Within DFT (r2SCAN), the 197Au Mössbauer spectrum of BaPdAuGa2 [P4/nmm, no. 129] is found to have a quadrupole splitting (Au) of -0.44 mm/s, a field gradient Vzz (Au) of -4.19 ×10²¹ V/m² and a field gradient's asymmetry (Au) of 0.00.
Within DFT (r2SCAN), the 193Ir Mössbauer spectrum of NbIrZn2 [Pmmn, no. 59] is found to have a quadrupole splitting (Ir) of -2.90 mm/s, a field gradient Vzz (Ir) of -18.4 ×10²¹ V/m² and a field gradient's asymmetry (Ir) of 0.33.
The 193Ir Mössbauer spectrum of K2Na2IrO4 [P21/c, no. 14] was studied in DFT (r2SCAN), where its quadrupole splitting (Ir) equals 8.17 mm/s, its field gradient Vzz (Ir) equals 53.0 ×10²¹ V/m² and its field gradient's asymmetry (Ir) equals 0.07.
Within DFT (r2SCAN), the 193Ir Mössbauer spectrum of CaIrGe2Si [I4mm, no. 107] is found to have a quadrupole splitting (Ir) of -0.52 mm/s, a field gradient Vzz (Ir) of -3.35 ×10²¹ V/m² and a field gradient's asymmetry (Ir) of 0.00.
Within DFT (r2SCAN), the 193Ir Mössbauer spectrum of Sc2Ni15Ir2 [R-3m, no. 166] is found to have a quadrupole splitting (Ir) of 0.79 mm/s, a field gradient Vzz (Ir) of 5.13 ×10²¹ V/m² and a field gradient's asymmetry (Ir) of 0.00.
Within DFT (r2SCAN), the 197Au Mössbauer spectrum of AuGaSb [P-1, no. 2] is found to have a quadrupole splitting (Au) of -1.57 mm/s, a field gradient Vzz (Au) of -13.0 ×10²¹ V/m² and a field gradient's asymmetry (Au) of 0.93.
The 193Ir Mössbauer spectrum of IrAl3 [P42/mnm, no. 136] was studied in DFT (r2SCAN), where its quadrupole splitting (Ir) equals 0.45 mm/s, its field gradient Vzz (Ir) equals 2.81 ×10²¹ V/m² and its field gradient's asymmetry (Ir) equals 0.54.
The 193Ir Mössbauer spectrum of NaIrCl4 [C2/m, no. 12] was studied in r²SCAN+rVV10, where its quadrupole splitting (Ir) equals -3.45 mm/s, its field gradient Vzz (Ir) equals -22.2 ×10²¹ V/m² and its field gradient's asymmetry (Ir) equals 0.23.
The 197Au Mössbauer spectrum of BaAgAu4 [F-43m] was studied in DFT (r2SCAN), where its quadrupole splitting (Au) equals -2.65 mm/s, its field gradient Vzz (Au) equals -25.0 ×10²¹ V/m² and its field gradient's asymmetry (Au) equals 0.00.
Within DFT (r2SCAN), the 197Au Mössbauer spectrum of Mg2PdAgAu4 [P4/mmm, no. 123] is found to have a quadrupole splitting (Au) of 0.81 mm/s, a field gradient Vzz (Au) of 6.71 ×10²¹ V/m² and a field gradient's asymmetry (Au) of 0.94.
Within DFT (r2SCAN), the 197Au Mössbauer spectrum of PtAuZn2 [P4/mmm, no. 123] is found to have a quadrupole splitting (Au) of 1.11 mm/s, a field gradient Vzz (Au) of 10.5 ×10²¹ V/m² and a field gradient's asymmetry (Au) of 0.00.
Within DFT (r2SCAN), the 197Au Mössbauer spectrum of RhCuAuZn [Pmmm] is found to have a quadrupole splitting (Au) of 2.24 mm/s, a field gradient Vzz (Au) of 20.8 ×10²¹ V/m² and a field gradient's asymmetry (Au) of 0.29.
Within DFT (r2SCAN), the 197Au Mössbauer spectrum of BaAgAu2Ga [I-4m2] is found to have a quadrupole splitting (Au) of -1.75 mm/s, a field gradient Vzz (Au) of -15.9 ×10²¹ V/m² and a field gradient's asymmetry (Au) of 0.50.
Within DFT (r2SCAN), the 197Au Mössbauer spectrum of Sc6AuZn5 [Cmmm, no. 65] is found to have a quadrupole splitting (Au) of 0.35 mm/s, a field gradient Vzz (Au) of 3.26 ×10²¹ V/m² and a field gradient's asymmetry (Au) of 0.01.
The 193Ir Mössbauer spectrum of Y2RhIr3 [R-3m] was studied in DFT (r2SCAN), where its quadrupole splitting (Ir) equals -3.19 mm/s, its field gradient Vzz (Ir) equals -20.6 ×10²¹ V/m² and its field gradient's asymmetry (Ir) equals 0.16.
The 197Au Mössbauer spectrum of Sr8CuAu2 [C2/m, no. 12] was studied in DFT (r2SCAN), where its quadrupole splitting (Au) equals -1.10 mm/s, its field gradient Vzz (Au) equals -10.3 ×10²¹ V/m² and its field gradient's asymmetry (Au) equals 0.25.
Within DFT (r2SCAN), the 197Au Mössbauer spectrum of Sc4RhPd2Au [R-3m, no. 166] is found to have a quadrupole splitting (Au) of -0.04 mm/s, a field gradient Vzz (Au) of -0.39 ×10²¹ V/m² and a field gradient's asymmetry (Au) of 0.00.
Within DFT (r2SCAN), the 193Ir Mössbauer spectrum of CaLaIr4Ga4 [P4/mmm, no. 123] is found to have a quadrupole splitting (Ir) of 2.95 mm/s, a field gradient Vzz (Ir) of 19.1 ×10²¹ V/m² and a field gradient's asymmetry (Ir) of 0.02.
The 197Au Mössbauer spectrum of Sr3Au2In7 [R-3m, no. 166] was studied in DFT (r2SCAN), where its quadrupole splitting (Au) equals -1.08 mm/s, its field gradient Vzz (Au) equals -10.2 ×10²¹ V/m² and its field gradient's asymmetry (Au) equals 0.00.
Within r²SCAN+rVV10, the 197Au Mössbauer spectrum of Ba4RhAu [C2/c] is found to have a quadrupole splitting (Au) of 0.82 mm/s, a field gradient Vzz (Au) of 7.54 ×10²¹ V/m² and a field gradient's asymmetry (Au) of 0.38.
Within DFT (r2SCAN), the 193Ir Mössbauer spectrum of SrMg4Ir [Pmma, no. 51] is found to have a quadrupole splitting (Ir) of -1.43 mm/s, a field gradient Vzz (Ir) of -9.10 ×10²¹ V/m² and a field gradient's asymmetry (Ir) of 0.35.
Within DFT (r2SCAN), the 193Ir Mössbauer spectrum of Sc4Ir2Zn [R-3m, no. 166] is found to have a quadrupole splitting (Ir) of 0.86 mm/s, a field gradient Vzz (Ir) of 5.59 ×10²¹ V/m² and a field gradient's asymmetry (Ir) of 0.00.
Within DFT (r2SCAN), the 193Ir Mössbauer spectrum of Sc4IrZn2Al [R-3m] is found to have a quadrupole splitting (Ir) of 1.19 mm/s, a field gradient Vzz (Ir) of 7.74 ×10²¹ V/m² and a field gradient's asymmetry (Ir) of 0.00.
Within DFT (r2SCAN), the 193Ir Mössbauer spectrum of Rh4IrPd [P4/mmm] is found to have a quadrupole splitting (Ir) of 0.14 mm/s, a field gradient Vzz (Ir) of 0.90 ×10²¹ V/m² and a field gradient's asymmetry (Ir) of 0.00.
The 197Au Mössbauer spectrum of Zr3Ir2AuZn3 [P-62m, no. 189] was studied in DFT (r2SCAN), where its quadrupole splitting (Au) equals 2.54 mm/s, its field gradient Vzz (Au) equals 24.0 ×10²¹ V/m² and its field gradient's asymmetry (Au) equals 0.00.
Within DFT (r2SCAN), the 197Au Mössbauer spectrum of Rb3Au2I [I4/mmm, no. 139] is found to have a quadrupole splitting (Au) of 0.02 mm/s, a field gradient Vzz (Au) of 0.22 ×10²¹ V/m² and a field gradient's asymmetry (Au) of 0.00.
The 193Ir Mössbauer spectrum of KIr2F11 [I4/mcm, no. 140] was studied in DFT (r2SCAN), where its quadrupole splitting (Ir) equals 0.26 mm/s, its field gradient Vzz (Ir) equals 1.67 ×10²¹ V/m² and its field gradient's asymmetry (Ir) equals 0.25.
The 193Ir Mössbauer spectrum of InIrO4 [P21/c, no. 14] was studied in DFT (r2SCAN), where its quadrupole splitting (Ir) equals 5.21 mm/s, its field gradient Vzz (Ir) equals 30.9 ×10²¹ V/m² and its field gradient's asymmetry (Ir) equals 0.76.
Within DFT (r2SCAN), the 197Au Mössbauer spectrum of Ba2AuIn [P4/mmm] is found to have a quadrupole splitting (Au) of 0.83 mm/s, a field gradient Vzz (Au) of 7.83 ×10²¹ V/m² and a field gradient's asymmetry (Au) of 0.00.
The 193Ir Mössbauer spectrum of Zr2IrSi2 [Immm, no. 71] was studied in DFT (r2SCAN), where its quadrupole splitting (Ir) equals 1.55 mm/s, its field gradient Vzz (Ir) equals 10.0 ×10²¹ V/m² and its field gradient's asymmetry (Ir) equals 0.09.
The 193Ir Mössbauer spectrum of TaRh2Ir [P4/mmm, no. 123] was studied in DFT (r2SCAN), where its quadrupole splitting (Ir) equals -0.91 mm/s, its field gradient Vzz (Ir) equals -5.90 ×10²¹ V/m² and its field gradient's asymmetry (Ir) equals 0.00.
Within DFT (r2SCAN), the 197Au Mössbauer spectrum of Zr3Au2Zn [P4/mmm, no. 123] is found to have a quadrupole splitting (Au) of -1.18 mm/s, a field gradient Vzz (Au) of -11.1 ×10²¹ V/m² and a field gradient's asymmetry (Au) of 0.00.